* Zn₂Mg₉Sr (I4₁/amd): r2SCAN meta-GGA ratio of absorption cross-section to particle volume for a small sphere suspended in water at wavelengths of 400 to 700 nm 8.9 μm²/μm³, ratio of absorption cross-section to particle volume for a small sphere suspended in water at wavelengths of 700 to 1350 nm 2.2 μm²/μm³
* Y2Co3Ni (R-3m): r2SCAN meta-GGA ratio of absorption cross-section to particle volume for a small sphere suspended in water at wavelengths of 400 to 700 nm 14 μm²/μm³, ratio of absorption cross-section to particle volume for a small sphere suspended in water at wavelengths of 700 to 1350 nm 4.0 μm²/μm³
* InRh₂Y (Fm-3m): r2SCAN meta-GGA ratio of absorption cross-section to particle volume for a small sphere suspended in water at wavelengths of 400 to 700 nm 18 μm²/μm³, ratio of absorption cross-section to particle volume for a small sphere suspended in water at wavelengths of 700 to 1350 nm 5.4 μm²/μm³
* CoFe₂ (P4/mmm): r2SCAN meta-GGA ratio of absorption cross-section to particle volume for a small sphere suspended in water at wavelengths of 400 to 700 nm 14 μm²/μm³, ratio of absorption cross-section to particle volume for a small sphere suspended in water at wavelengths of 700 to 1350 nm 6.2 μm²/μm³
* Sr2Pd3Cu (R-3m): r2SCAN meta-GGA ratio of absorption cross-section to particle volume for a small sphere suspended in water at wavelengths of 400 to 700 nm 20 μm²/μm³, ratio of absorption cross-section to particle volume for a small sphere suspended in water at wavelengths of 700 to 1350 nm 6.5 μm²/μm³
* BaMgZnSi2 (I-4m2): r2SCAN meta-GGA ratio of absorption cross-section to particle volume for a small sphere suspended in water at wavelengths of 400 to 700 nm 10 μm²/μm³, ratio of absorption cross-section to particle volume for a small sphere suspended in water at wavelengths of 700 to 1350 nm 3.7 μm²/μm³
* Sn₉Mg₂Ba₃ (Immm): r2SCAN meta-GGA ratio of absorption cross-section to particle volume for a small sphere suspended in water at wavelengths of 400 to 700 nm 13 μm²/μm³, ratio of absorption cross-section to particle volume for a small sphere suspended in water at wavelengths of 700 to 1350 nm 3.8 μm²/μm³
* Ni₃MgAs₂ (C2/m): r2SCAN meta-GGA ratio of absorption cross-section to particle volume for a small sphere suspended in water at wavelengths of 400 to 700 nm 19 μm²/μm³, ratio of absorption cross-section to particle volume for a small sphere suspended in water at wavelengths of 700 to 1350 nm 6.1 μm²/μm³